Computed values

## PO adsorbed on Ir(211)
rev-vdW-DF2 results
Bader net charge Q_ads: -0.03 e
adsorption-induced work function change at a coverage of one adsorbate per 1.09 nm²: 0.44 eV
highest-frequency harmonic mode of the adsorbate: 1143 cm-1

## octafluorocyclobutane adsorbed on bare bixbyite Y2O3(111), coverage 0.52 per nm², intact
r2SCAN+rVV10 results
sum of the net atomic Bader charges over the adsorbate: -0.06 e
change in vacuum level on adsorption: -0.33 eV

## NH3 adsorbed on F-precovered Mo(321) with 7.2 F atoms per nm², 1.11 nm² surface supercell
rev-vdW-DF2 results
Bader net charge Q_ads: 0.11 e
work function shift upon adsorption: -0.61 eV
highest-frequency harmonic mode of the adsorbate: 3416 cm-1

## HfCl4/amorphous Al2O3 adsorption system with a bare substrate, molecularly adsorbed at 0.90 per nm²
r2SCAN+rVV10 results
remark: one small patch, and a learned potential made the glass; at best metastable, as a reacted form is lower in r2SCAN+rVV10
sum of the net atomic Bader charges over the adsorbate: -0.22 e
change in vacuum level on adsorption: 0.57 eV

## C2H6 adsorbed on α-cristobalite SiO2(101) with 4.9 Si-CH3 per nm², molecularly adsorbed at 0.61 per nm²
r2SCAN+rVV10 results
sum of the net atomic Bader charges over the adsorbate: 0.00 e
change in vacuum level on adsorption: 0.01 eV

## Ti(CH3CH(CH3)O)3 adsorbed on N/Ti-terminated TiN(100)
rev-vdW-DF2 results
Bader net charge Q_ads: -0.05 e
adsorption-induced work function change at a coverage of one adsorbate per 1.34 nm²: -0.52 eV
highest-frequency harmonic mode of the adsorbate: 3018 cm-1

## MoCl5 on hydroxylated monoclinic ZrO2(-111) with 4.5 bridging OH per nm², molecularly adsorbed at 0.75 per nm²
r2SCAN+rVV10 results
remark: a bond of the surface opens
sum of the net atomic Bader charges over the adsorbate: -0.60 e
change in vacuum level on adsorption: 1.08 eV
adsorbate magnetic moment, Hirshfeld spin analysis, magnitude: 1.03 μ_B

## Cl(ads) on Rh(211) predosed with Si to 23.4 atoms per nm², 1.07 nm² surface supercell
rev-vdW-DF2 results
remark: the surface itself rearranges; the layer rearranges into a lower form than its reference; an adsorbed state may be short-lived; the layer has a lower arrangement that the search missed
Bader net charge Q_ads: -0.74 e
work function shift upon adsorption: 0.19 eV
highest-frequency harmonic mode of the adsorbate: 318 cm-1

## Ru(C6H6)(chd) adsorbed on Ru(0001) precovered with 7.5 H per nm², 1.59 nm² cell, chd: 1,3-cyclohexadiene
rev-vdW-DF2 results
Bader net charge Q_ads: 0.00 e
work function shift upon adsorption: -1.24 eV
highest-frequency harmonic mode of the adsorbate: 3079 cm-1

## NO2(ads) on clean Cu(111), molecularly adsorbed at 1.14 per nm²
r2SCAN+rVV10 results
sum of the net atomic Bader charges over the adsorbate: -0.63 e
Δφ upon adsorption: 0.41 eV
adsorbate magnetic moment, Hirshfeld spin analysis, magnitude: 0.00 μ_B

## Si2 adsorbed on CsCl-type RuSi(110) with Ru/Si termination
rev-vdW-DF2 results
Bader net charge Q_ads: 0.56 e
adsorption-induced work function change at a coverage of one adsorbate per 0.97 nm²: -0.16 eV
highest-frequency harmonic mode of the adsorbate: 314 cm-1

## CH2F2/Si(100)-(2×1)-Cl (one Cl bonded to each dimer atom), molecularly adsorbed at 0.85 per nm²
r2SCAN+rVV10 results
sum of the net atomic Bader charges over the adsorbate: -0.01 e
change in vacuum level on adsorption: 0.25 eV

## SiH adsorbed on Si-terminated ZrSi2(021) (axes c < a < b)
rev-vdW-DF2 results
Bader net charge Q_ads: -0.32 e
adsorption-induced work function change at a coverage of one adsorbate per 0.92 nm²: -0.17 eV
highest-frequency harmonic mode of the adsorbate: 2124 cm-1

## acetylacetone (enol) adsorbed on hydroxylated monoclinic HfO2(-111), with 2.3 terminal OH and 2.3 bridging OH per nm², molecularly adsorbed at 0.76 per nm²
r2SCAN+rVV10 results
remark: at best metastable, as a reacted form is lower in r2SCAN+rVV10; a bond of the surface opens
sum of the net atomic Bader charges over the adsorbate: -0.14 e
change in vacuum level on adsorption: -0.38 eV

## Ni(acac)2 adsorbed on Al/Ni-terminated NiAl(110) precovered with 7.3 CH3 per nm², 1.64 nm² cell, acac: acetylacetonate
rev-vdW-DF2 results
Bader net charge Q_ads: -0.02 e
work function shift upon adsorption: -0.17 eV
highest-frequency harmonic mode of the adsorbate: 3105 cm-1

## Al(N(CH3)2)Cp adsorbed on Al-terminated Al3Ti(110)
rev-vdW-DF2 results
Bader net charge Q_ads: -0.70 e
adsorption-induced work function change at a coverage of one adsorbate per 1.4 nm²: -0.68 eV
highest-frequency harmonic mode of the adsorbate: 3137 cm-1

## SiClF* on Si-terminated CoSi2(111)
rev-vdW-DF2 results
Bader net charge Q_ads: 0.05 e
adsorption-induced work function change at a coverage of one adsorbate per 1.12 nm²: 0.14 eV
highest-frequency harmonic mode of the adsorbate: 827 cm-1

## SiBrCl2* on Si-terminated TaSi2(10-12)
rev-vdW-DF2 results
remark: some starts fell apart, so it may be short-lived
Bader net charge Q_ads: -0.53 e
adsorption-induced work function change at a coverage of one adsorbate per 1.53 nm²: 0.24 eV
highest-frequency harmonic mode of the adsorbate: 480 cm-1

## Cu(dmap)2 adsorbed on Al-terminated θ-CuAl2(001) precovered with 1.1 dmap per nm², 1.83 nm² cell, dmap: 1-dimethylamino-2-propoxide
rev-vdW-DF2 results
remark: the surface itself rearranges
Bader net charge Q_ads: -2.18 e
work function shift upon adsorption: -0.52 eV
highest-frequency harmonic mode of the adsorbate: 3044 cm-1

## Co(CH2CHCH2)(CO)3/CoAl(110) adsorption system (Al/Co-terminated, 6.3 CH3/nm² preadsorbed), 1.6 nm² surface supercell
rev-vdW-DF2 results
remark: the program warned about an electronic state
Bader net charge Q_ads: -0.03 e
work function shift upon adsorption: -0.02 eV
highest-frequency harmonic mode of the adsorbate: 3133 cm-1

## SiHCH3/δ-Ni2Si(100) (Ni-terminated, axes b < a < c)
rev-vdW-DF2 results
Bader net charge Q_ads: 0.31 e
adsorption-induced work function change at a coverage of one adsorbate per 1.05 nm²: -0.27 eV
highest-frequency harmonic mode of the adsorbate: 3034 cm-1

## SiHMe3 adsorbed on bare bixbyite In2O3(111), molecularly adsorbed at 0.56 per nm²
r2SCAN+rVV10 results
remark: at best metastable, as a reacted form is lower in r2SCAN+rVV10
sum of the net atomic Bader charges over the adsorbate: 0.03 e
change in vacuum level on adsorption: -0.42 eV

## Al(C2H5)3* on Al-terminated RuAl(100) precovered with 14.9 Al*/nm², 1.07 nm² surface supercell
rev-vdW-DF2 results
remark: an adsorbed state may be short-lived; the layer is metastable
Bader net charge Q_ads: -0.30 e
work function shift upon adsorption: -0.26 eV
highest-frequency harmonic mode of the adsorbate: 2987 cm-1

## Co(CH2CHCH2) adsorbed on Co/Si-terminated CoSi(100)
rev-vdW-DF2 results
Bader net charge Q_ads: -0.34 e
adsorption-induced work function change at a coverage of one adsorbate per 1.17 nm²: -0.34 eV
highest-frequency harmonic mode of the adsorbate: 3102 cm-1

## acac adsorbed on Si-terminated NiSi2(111), acac: acetylacetonate
rev-vdW-DF2 results
Bader net charge Q_ads: -1.07 e
adsorption-induced work function change at a coverage of one adsorbate per 1.15 nm²: -1.09 eV
highest-frequency harmonic mode of the adsorbate: 3103 cm-1

## Sc(CH3NC(CH3)NCH2)(Me-amd) adsorbed on Al/Sc-terminated Al3Sc(111), Me-amd: N,N'-dimethylacetamidinate
rev-vdW-DF2 results
Bader net charge Q_ads: -0.22 e
adsorption-induced work function change at a coverage of one adsorbate per 2.03 nm²: -0.85 eV
highest-frequency harmonic mode of the adsorbate: 3064 cm-1

## Ir(PF3) on the mixed aluminum/iridium-terminated IrAl (110) surface
rev-vdW-DF2 results
Bader net charge Q_ads: -1.06 e
adsorption-induced work function change at a coverage of one adsorbate per 1.02 nm²: 0.28 eV
highest-frequency harmonic mode of the adsorbate: 818 cm-1

## MeCp adsorbed on Pt(111)
rev-vdW-DF2 results
Bader net charge Q_ads: 0.19 e
adsorption-induced work function change at a coverage of one adsorbate per 1.29 nm²: -1.15 eV
highest-frequency harmonic mode of the adsorbate: 3096 cm-1

## Ni(CH2CHCH)Cp adsorbed on Ni/Si-terminated NiSi(111)
rev-vdW-DF2 results
Bader net charge Q_ads: -1.91 e
adsorption-induced work function change at a coverage of one adsorbate per 1.16 nm²: -0.89 eV
highest-frequency harmonic mode of the adsorbate: 3137 cm-1

## Mo((CH3)3CNH)((CH3)3CN)(NH) adsorbed on Mo/N-terminated β-Mo2N(001)
rev-vdW-DF2 results
Bader net charge Q_ads: -0.91 e
adsorption-induced work function change at a coverage of one adsorbate per 1.62 nm²: -0.81 eV
highest-frequency harmonic mode of the adsorbate: 3331 cm-1

## HNMe2 adsorbed on chlorinated rutile TiO2(110), with 2.6 terminal Cl and 2.6 bridging Cl per nm², coverage 0.87 per nm², intact
r2SCAN+rVV10 results
sum of the net atomic Bader charges over the adsorbate: 0.14 e
change in vacuum level on adsorption: -0.58 eV

## Rh(CH3C(O)CHC(CH2)O)(acac)2 adsorbed on Si-terminated MnP-type RhSi(011) (axes b < a < c), acac: acetylacetonate
rev-vdW-DF2 results
Bader net charge Q_ads: -2.13 e
adsorption-induced work function change at a coverage of one adsorbate per 1.58 nm²: -1.29 eV
highest-frequency harmonic mode of the adsorbate: 3102 cm-1